When orthorhombic GaO (space group Pbca, orthorhombic) is calculated with HSE, the computed energy band gap is 3.2 eV.

When tetragonal Ca3Li2C4 (space group I4/mmm, tetragonal) is calculated with r²SCAN, the atomic volume is 16 A^3/atom.

We ran r²SCAN+D4 on AlGeTe3 (space group P-3m1) and found that its atomic volume is 31 A^3/atom.

We ran DFT-LDA on rhombohedral Sn3Cd3Lu2 (space group R-3m, rhombohedral) and found that its atomic volume is 22 A^3/atom.

When orthorhombic InCsSiS4 (space group I222, orthorhombic) is calculated with r²SCAN+rVV10, the density is 3.09 g/cm^3 and the cohesive energy is 3.97 eV/atom.

When trigonal GaNH2 (space group P3m1, trigonal) is calculated with r²SCAN+D4, the total magnetic moment per atom is 0.0 μB per atom.

In experiments on Tl3Dy (Pm-3m), the formation enthalpy is -32.6 kcal/mol, or -0.3534 eV/atom (AuCu3 type, 298 K, DTA). When cubic Tl3Dy (space group Pm-3m, cubic) is calculated with r²SCAN, the enthalpy of formation is -0.3 eV/atom.

Experiment gives CdTe (P63mc) a density of 5.9 g/cm³ (wurtzite, 300 K). Experiment gives CdTe (β, F-43m) a cohesive energy of 2.08 eV per atom (298 K). When hexagonal CdTe is calculated with r²SCAN, the density is 5.65 g/cm^3, the decomposition energy (negative if stable) is -331 meV/atom and the cohesive energy is 2.24 eV/atom.

When alpha-ZrI2 is calculated with r²SCAN+rVV10, the density is 5.94 g/cm^3, the decomposition energy (negative if stable) is -58 meV/atom and the cohesive energy is 4.01 eV/atom.

When Y2MgZn2 (space group P4/mbm) is calculated with r²SCAN, the atomic volume is 23 A^3/atom.

We ran r²SCAN on Zr2SnH (space group I4/mcm) and found that its r2SCAN plasma frequency is 3.41 eV, its electrical resistivity of a square nanowire 8 nm wide at 300 K (r2SCAN) is 26.0 μΩ·cm, its phonon-limited resistivity at 77 K from the Ziman formula (r2SCAN) is 7.40 μΩ·cm, its r2SCAN relative temperature coefficient of the electron-phonon resistivity, d(ln ρ)/dT, at 300 K is 0.36 % per K, its electron transport lifetime τtr at 300 K (Drude model, r2SCAN) is 9.8 fs and its resistivity anisotropy ρ_max/ρ_min is 4.22.

When monoclinic ZnK2I4 (space group P2_1, monoclinic) is calculated with r²SCAN, the atomic volume is 42 A^3/atom.